First-principles data

- Fe1 Lu6 Sb2 (P-62m): r²SCAN net magnetic moment 0.1 μB/atom
- C15 ScCo2: PBE net magnetic moment 0.6 μB/atom
- Cs1 Rh4 Si2 Zn2 (P4/mmm): r²SCAN net magnetic moment 0.0 μB/atom
- Mn1 N3 Sb2 Th3 (P4/nmm): r²SCAN net magnetic moment 0.0 μB/atom
- Co1 Fe11 Pt4 (P-4m2): r²SCAN net magnetic moment 2.3 μB/atom
- barium hydroxide (P212121): PBE net magnetic moment 0.0 μB/atom
- B11 Ni2 Ta2 Ti3 (Imm2): r²SCAN net magnetic moment 0.0 μB/atom
- F6 Fe1 Na1 Ni1 (R3): PBE net magnetic moment 0.3 μB/atom